CuHg2GaS4(1 0 1) surface in #121
functional: r2SCAN
surface energy: 0.33 J/m²